Crystal, Space group, System, Theory, Energy relative to the P63mc (form 1) structure [meV/atom]
3C-SiC, F-43m, -, PBE+D3(BJ), 0.28
4H-ZnS, P63mc, started as P63mc (form 2), GGA-PBEsol, 0.64